1. Zr at the Σ19 (331)[1-10] symmetric tilt grain boundary in fcc Cu, one solute atom per 1.11 nm²: r²SCAN (remark: only its sign was checked against measurements) Rice-Wang change in the work of separation per solute atom (negative if embrittling) (solute at its most stable site on either fracture surface) 0.20 eV, change in the work of separation per area (solute at its most stable site on either fracture surface) 0.03 J/m²
2. P_Si at the coincidence interface of Pnma NiSi(010) with a graphene bilayer, a single solute atom per 1.13 nm², 4:21 in-plane cell ratio, misoriented by 12.6°, graphene strained 2.4%/1%: r2SCAN+rVV10 (remark: the same calculation in r2SCAN missed its lab check; an idealized interface, with no sites tried inside the graphene) Rice-Wang change in the work of separation per solute atom (negative if embrittling) (solute on the NiSi fracture surface) 0.02 eV, change in the work of separation per area (solute on the NiSi fracture surface) 0.00 J/m²
3. manganese substituted for aluminum at the symmetrical Σ11 (113)[1-10] tilt boundary in Al3Sc with the L1_2 structure, Γ = 1/1.11 atoms/nm²: RPBE (remark: not checked against measurements) Rice-Wang change in the work of separation per solute atom (negative if embrittling) (solute left where the cleavage finds it) 0.77 eV
4. Zn replacing Cu at the (112)[1-10] STGB in θ-CuAl2, Γ = 1/0.83 atoms/nm²: r²SCAN (remark: not checked against measurements; the fracture surfaces are metastable) Rice-Wang change in the work of separation per solute atom (negative if embrittling) (solute at its most stable site on either fracture surface) -0.35 eV, change in the work of separation per area (solute at its most stable site on either fracture surface) -0.07 J/m², free-surface segregation energy from a substitutional site in bulk CuAl2 (negative if bound) (solute at its most stable site on either fracture surface) -0.50 eV
5. Zn at the coincidence interface of Mo(110) with Ti-terminated TiN(111), one solute atom per 0.98 nm², matched at 14:13 surface cells, rotated by 0.8°, TiN strained by 0.2% and -2.7%: GGA-PBEsol (remark: the same calculation in r2SCAN missed its lab check; an idealized interface, with no sites tried inside the TiN) Rice-Wang change in the work of separation per solute atom (negative if embrittling) (solute on the TiN fracture surface) -0.41 eV
6. Ru(0001)/double-layer graphene coincidence interface containing Si, a single solute atom per 0.82 nm², 13:16 in-plane cell ratio, misoriented by 13.9°, graphene strained -1%/-1%: rev-vdW-DF2 (remark: the same calculation in r2SCAN missed its lab check; an idealized interface, with no sites tried inside the graphene) Rice-Wang change in the work of separation per solute atom (negative if embrittling) (solute on the Ru fracture surface) -0.07 eV
7. Ar solute atom at the [1-10]-axis Σ3 symmetric tilt CSL boundary on the (111) plane of bcc Mo, Γ = 1/0.69 atoms/nm²: r²SCAN (remark: only its sign was checked against measurements) Rice-Wang change in the work of separation per solute atom (negative if embrittling) (solute left where the cleavage finds it) -4.88 eV, change in the work of separation per area (solute left where the cleavage finds it) -1.14 J/m²
8. Cr at the Σ11 (113)[1-10] symmetric tilt grain boundary in fcc Ir, one solute atom per 0.86 nm²: GGA-PBEsol (remark: only its sign in r2SCAN was checked against measurements) Rice-Wang change in the work of separation per solute atom (negative if embrittling) (solute at its most stable site on either fracture surface) -0.07 eV
9. Zr at the Ir/TaN coincidence phase boundary, (111) plane of Ir against the Ta-terminated (0001) plane of WC-type TaN, area per solute 1.02 nm², supercell with 16:13 surface cells, rotation angle 13.9°, in-plane strains in TaN of 2.7% and 2.7%: r²SCAN (remark: this method missed its lab check; an idealized interface, with no sites tried inside the TaN; the host has moments that may be an artifact; the conductor would break within itself first) Rice-Wang change in the work of separation per solute atom (negative if embrittling) (solute on the Ir fracture surface) -0.65 eV, change in the work of separation per area (solute on the Ir fracture surface) -0.10 J/m²
10. B at the Σ11 (113)[1-10] symmetric tilt grain boundary in bcc W, one solute atom per 1.00 nm²: GGA-PBEsol (remark: only its sign in r2SCAN was checked against measurements) Rice-Wang change in the work of separation per solute atom (negative if embrittling) (solute left where the cleavage finds it) 0.82 eV
11. Mg_Ni substitutional defect at the Σ9 (221)[1-10] symmetric tilt GB in NiAl (CsCl type), Γ = 1/0.74 atoms/nm²: RPBE (remark: not checked against measurements; the cut leaves faces that lie above the crystal's plain ones) Rice-Wang change in the work of separation per solute atom (negative if embrittling) (solute at its most stable site on either fracture surface) -1.63 eV
12. P at the coincidence-site interface formed by Ru(0001) and wurtzite-type AlN(000-1) with N termination, area per solute 0.76 nm², supercell with 4:3 surface cells, rotation angle 30°, in-plane strains in AlN of 0.5% and 0.5%: GGA-PBEsol (remark: the same calculation in r2SCAN missed its lab check; an idealized interface, with no sites tried inside the AlN) Rice-Wang change in the work of separation per solute atom (negative if embrittling) (solute on the Ru fracture surface) -0.77 eV